First-principles data

We ran hybrid DFT (HSE06) on La2MgHfO6 (space group R-3) and found that its calculated direct band gap is 6.37 eV, its ρ is 7.34 g/cc and its E_compound − E_competing phases is 36 meV atom⁻¹.

We ran r2SCAN+rVV10, against HSE06's band edges on Sb(S) in Mg2CdSeS2 (space group #36) and found that its donor ionization energy ΔED from the conduction band edge is 2.19 eV, its acceptor ionisation energy (EA − EV) is 1.99 eV and its energy separation between the deepest defect level and the nearest band edge is 1.45 eV.